{"formula": "GaSnSbO6", "sg": "P42nm", "case": "temperature: 300, bands: hse06, carriers: electrons, doping: 19", "xc": "AMSET (r2SCAN's bands fitted to HSE06's, with spin-orbit coupling)", "Seebeck coefficient calculated with AMSET at 300 K and an electron concentration of 10¹⁹ cm⁻³ [μV/K]": -113, "peak n-type thermoelectric power factor S²σ at 300 K from AMSET [μW/(cm K²)]": 3.6, "peak n-type thermoelectric power factor S²σ at 300 K along the most favorable axis, from AMSET [μW/(cm K²)]": 4.2, "thermoelectric power factor (PF) anisotropy ratio, best/worst axis, with electron doping optimised for the best axis (AMSET, T = 300 K)": 1.2, "peak dimensionless figure of merit for electron carriers at 300 K with an assumed phonon thermal conductivity κ_ph": 0.10}
{"formula": "Li2Si2O5", "sg": "Aem2", "xc": "DFT-r2SCAN", "incompressibility [GPa]": 72}
{"formula": "Ni2Al5Te2", "sg": "P-3m1", "xc": "r2SCAN, for the best-conducting or the mean polarisation", "remark": "above a zero of ε1 at 1.39 eV that is too damped to count", "lowest plasmon energy (best-conducting or mean polarization) [eV]": 16.75}
{"formula": "LiZn2InTe4", "sg": "I-4", "xc": "DFT-HSE06", "volume per atom [Å^3/atom]": 31}
{"formula": "PbCu2O2", "sg": "C2/c", "case": "temperature: 300", "xc": "r2SCAN+U", "largest principal value of the r2SCAN+U BTE lattice thermal conductivity tensor at 300 K [W/mK]": 2.89, "orientation-averaged κ_ph at 300 K with all elements monoisotopic (Boltzmann transport, r2SCAN with a Hubbard U correction) [W/mK]": 2.53, "relative weight of four-phonon processes in the scattering of heat-conducting phonons at 300 K (r2SCAN+U Boltzmann transport) [%]": 24.2, "r2SCAN+U BTE phonon MFP at 50% thermal conductivity accumulation at 300 K [nm]": 18.0, "BTE-calculated LTC along the a axis at 300 K using r2SCAN+U [W/mK]": 2.80, "lattice contribution to the thermal conductivity along b at 300 K (Peierls–Boltzmann equation, r2SCAN with a Hubbard U correction) [W/mK]": 2.35}
{"formula": "Pb3BiAuS5", "sg": "Cm", "xc": "rev-vdW-DF2", "formation energy from the elements [eV/atom]": -0.4}
{"formula": "CaTa2O6", "sg": "P-3", "xc": "DFT-r2SCAN", "calculated density [g/cm^3]": 6.91, "ΔE vs. competing phases [meV/atom]": 45, "cohesion energy [eV/atom]": 7.11}
{"formula": "Al2TeS4", "sg": "I4/m", "xc": "DFT-r2SCAN", "incompressibility [GPa]": 23}
{"formula": "GaAsSe", "sg": "R-3m", "case": "temperature: 600, bands: hse06, carriers: electrons, doping: 19", "xc": "strained cells' stresses (r2SCAN+rVV10)", "P-wave modulus M as provided to AMSET [GPa]": 57}
{"formula": "Se8S", "sg": "P1", "case": "temperature: 300", "xc": "r2SCAN+rVV10", "lattice thermal conductivity along the c axis at 300 K (BTE, r2SCAN) [W/mK]": 1.85}
{"formula": "MgZn2Al2Ge2", "sg": "P-3m1", "xc": "DFT-PBEsol", "calculated density [g/cm^3]": 4.47, "ΔE vs. competing phases [meV/atom]": 19, "N(E_F) [per eV per atom]": 0.15}
{"formula": "Ba6Sr3Pb3Cu6Sn6Sb2S32", "sg": "R3", "case": "element: Sb", "xc": "r2SCAN, calibrated", "¹²¹Sb isomer shift [mm/s]": 2.00}
{"formula": "Mg4HfN4", "sg": "P-43m", "xc": "DFT-r2SCAN", "formation energy from the elements [eV/atom]": -0.9}
{"formula": "MAB phase Mo2AlB2", "sg": "Cmmm", "xc": "r2SCAN+rVV10", "volume per atom [Å^3/atom]": 11}
{"formula": "Mg4P6N12Te", "sg": "R3m", "xc": "DFT-HSE06", "calculated minimum vertical gap between the valence and conduction bands [eV]": 5.46}
{"formula": "TlDySe2", "sg": "R-3m", "xc": "full matrix elements in PBEsol, on HSE06's bands", "mobility of electrons from a full-matrix-element calculation [cm²/(V s)]": 22}